First-principles data

Q: What does DFT-r2SCAN give for an O atom (bonded to 2 Ga and 1 Zn; 3.93 Å from the defect) at an O vacancy (charge +2; the missing O was bonded to 3 Ga and 1 Zn; nearest metals Ga at 2.1 Å, Zn at 2.3 Å, Ga at 2.4 Å, Ga at 2.4 Å and Ga at 3.1 Å) in amorphous InGaZnO4 with a low mass density of 5.53 g cm⁻³ (remark: not checked against measurements; a learned potential made the glass; without the cell's charged background, about 0.2 eV higher per unit of positive charge; with the core hole its sign may differ)?
A: The initial-state O 1s core-level shift (CLS) from the mean O binding energy in the defect-free film is -0.12 eV and the O 1s binding energy shift in the initial-state approximation, relative to the same atom without the defect is 0.48 eV.